InP [F-43m], 30° Shockley partial, Burgers vector 1/6⟨112⟩, line along ⟨110⟩, glide plane (111), core structure: glide set, unreconstructed, dipole array with cores 20 Å apart | HSE06 on r2SCAN geometries (remark: this method missed its lab check; the cell has little or no gap, so it may not be converged) | energy of the highest occupied state above the bulk valence band maximum, taken over both cores, for a bulk band gap of 1.36 eV 0.73 eV | energy of the lowest empty state with respect to the top of the bulk valence band, taken over both cores, at a bulk energy gap of 1.36 eV 0.95 eV
B-doped ZnO (P63mc, 2.78% of Zn sites substituted, 1.2×10²¹ cm⁻³), periodically doped with neutral impurities, r2SCAN cell parameters from before doping, excluding SOC | LAK on r2SCAN geometries (remark: not checked against measurements) | change in VBM energy due to doping, with the host atom cores as reference -0.042 eV | Bloch spectral weight of the VB edge 85 % | B contribution to the valence band maximum 0.0 % | change in CBM energy due to doping, with the host atom cores as reference -0.092 eV | unfolded spectral weight of the conduction band minimum 97 % | boron character of the conduction band edge 0.8 %